First-principles data

crystal, space group, system, functional, result
Pd3Ru2PtSi3 (palladium ruthenium platinum silicide), Amm2, "(001) biaxial strain, ε = +2%", DFT (PBE), "density of states within about 0.2 eV of the Fermi level 0.575 states/eV per atom; energy relative to the unstrained cell 6.177 meV/atom; mean in-plane stress, positive in tension 3.366 GPa"
Zn8S5Se3, P3m1, uniaxial strain ε = +2% along [1-100], r2SCAN meta-GGA, mean transverse strain -0.549 %